Simulation summary

We ran r2SCAN+rVV10 on hexagonal Nd$_3$HfAs$_5$ (space group P6$_3$/mcm) and found that its plasma frequency along the direction where it is highest is 5.31 eV and its maximum-to-median ratio of the three principal plasma frequencies is 3.1.
When monoclinic PdNb$_2$Se$_6$ (space group C2/m) is calculated with r2SCAN+rVV10, the plasma frequency along the direction where it is highest is 2.91 eV and the maximum-to-median ratio of the three principal plasma frequencies is 2.5.
We ran r2SCAN+rVV10 on NdIr4B4 (space group P42/n) and found that its plasma frequency along the direction where it is highest is 3.59 eV and its maximum-to-median ratio of the three principal plasma frequencies is 2.1.
We ran r2SCAN+rVV10 on monoclinic La$_3$Ge$_2$IBr$_2$ (space group C2/m) and found that its plasma frequency along the direction where it is highest is 2.91 eV and its maximum-to-median ratio of the three principal plasma frequencies is 3.9.
We ran r2SCAN+rVV10 on hexagonal NaSrPt$_2$ (space group P-6m2) and found that its plasma frequency along the direction where it is highest is 8.02 eV and its maximum-to-median ratio of the three principal plasma frequencies is 8.2.
We ran r2SCAN+rVV10 on LaAuGe (space group P63mc) and found that its plasma frequency along the direction where it is highest is 1.68 eV and its maximum-to-median ratio of the three principal plasma frequencies is 1.0.
When monoclinic Nd$_4$As$_5$Te$_3$ (space group Pm) is calculated with r2SCAN+rVV10, the plasma frequency along the direction where it is highest is 2.47 eV and the maximum-to-median ratio of the three principal plasma frequencies is 1.5.
We ran r2SCAN+rVV10 on monoclinic K$_3$Pd$_4$Bi$_4$ (space group Pm) and found that its plasma frequency along the direction where it is highest is 3.18 eV and its maximum-to-median ratio of the three principal plasma frequencies is 1.9.
When RbMo3O9 (space group P6/mmm, no. 191) is calculated with r2SCAN+rVV10, the plasma frequency along the direction where it is highest is 4.64 eV and the maximum-to-median ratio of the three principal plasma frequencies is 1.6.
We ran r2SCAN+rVV10 on hexagonal Ba$_3$MnN$_3$ (space group P6$_3$/m) and found that its plasma frequency along the direction where it is highest is 2.70 eV and its maximum-to-median ratio of the three principal plasma frequencies is 7.8.
When hexagonal antiperovskite NaBa$_3$N is calculated with r2SCAN+rVV10, the plasma frequency along the direction where it is highest is 2.81 eV and the maximum-to-median ratio of the three principal plasma frequencies is 1.0.
When rhombohedral Pr$_2$Rh$_3$Ge (space group R-3m) is calculated with r2SCAN+rVV10, the plasma frequency along the direction where it is highest is 5.56 eV and the maximum-to-median ratio of the three principal plasma frequencies is 1.4.